Simulation summary

monoclinic La3Pt2Cu4 (C2/m)
functional: DFT-HSE06
density of states within about 0.2 eV of the Fermi level: 0.465 states/eV per atom

rhombohedral Na2AgPbCl6 (R3), calcium on the sodium site (Ca_Na) (site 1 of 2), 1 in 8
functional: DFT (LDA)
remark: doubtful: it includes the strain energy of another functional's geometry
substitution energy: -3.34 eV

reidite (ZrSiO4) (I41/a), Cr substituting for Si, 1 in 8
functional: DFT-PBEsol
theoretical gap between filled and empty levels: 0.946 eV

RbFeO6I (P312), neutral I interstitial, 27-atom cell
functional: DFT-HSE06
remark: doubtful: the moment doesn't fit the electron count, so bands are partly filled on this k-mesh
theoretical widest gap near the Fermi level: 0.953 eV
theoretical gap between filled and empty levels: 0.000 eV
net spin moment of the cell: 6 μB
largest spin moment on one atom: 1.891 μB

Na3CrCl6 (P-31c)
functional: DFT (LDA)
theoretical widest gap near the Fermi level: 1.659 eV
theoretical gap between filled and empty levels: 1.659 eV

tetragonal MgCu2GeTe4 (I-42m), lead on the copper site (Pb_Cu), 1 in 10
functional: DFT-r2SCAN
remark: doubtful
substitution energy: 0.84 eV

ScMo5 (C2/m), (100) surface, 19.1 Å film
functional: DFT-r2SCAN
surface energy: 3.12 J/m²

Rb2KOCl (Cmcm), (110) surface, 11.8 Å film
functional: optPBE-vdW
remark: doubtful: it includes the strain energy of another functional's geometry
surface energy: 0.35 J/m²

tetragonal Ir3Rh5(110) surface (P4/mmm), 9.5 Å film
functional: DFT-r2SCAN
surface energy: 2.87 J/m²

tetragonal La2IrRh3Ga4 (P-4m2), neutral interstitial nitrogen atom (N_i), 30-atom cell, from the pure elements
functional: DFT-r2SCAN
defect formation energy: 0.09 eV

tetragonal MgMoPt6 (P4/mmm), cadmium on the magnesium site (Cd_Mg), 1 in 4
functional: r²SCAN+SOC
density of states within about 0.4 eV of the Fermi level: 0.652 states/eV per atom

cubic RbKHgTe (F-43m), lithium on the potassium site (Li_K), 1 in 8
functional: DFT-r2SCAN
substitution energy: 0.71 eV

triclinic MgCd7S4Se4 (P1), neutral cadmium vacancy (V_Cd) (site 3 of 7), 32-atom cell
functional: DFT (LDA)
theoretical widest gap near the Fermi level: 1.103 eV
theoretical gap between filled and empty levels: 0.000 eV

monoclinic TiVMo2N4 (P2/m)
functional: PET-OMat-S (machine-learned potential)
volume: 9.7 Å³ per atom

L10 AuCu (P4/mmm), Mo substituting for Cu, 1 in 16
functional: DFT-HSE06
substitution energy: 2.56 eV

tetragonal AgHg2BSe4 (I-4), bismuth on the mercury site (Bi_Hg) (site 1 of 2), 1 in 8
functional: DFT (LDA)
remark: doubtful: it includes the strain energy of another functional's geometry
substitution energy: 1.22 eV